DFT results

Fe3Ni5 (R-3m), -0.8% biaxial strain in the (0001) plane; PET-OMat-S (machine-learned potential); energy relative to the unstrained structure 1.757 meV per atom; mean biaxial stress (tension positive) -3.233 GPa
MnVO4 (Pmc2_1); hybrid DFT (HSE06); largest local magnetic moment (spin contribution) 2.829 μB
MnCo2InN (P4/mmm); hybrid DFT (HSE06); largest local magnetic moment (spin contribution) 3.646 μB
SnC2N2S2 (P-1); LAK (remark: doubtful: it includes the strain energy of another functional's geometry); enthalpy of formation 0.0 eV/atom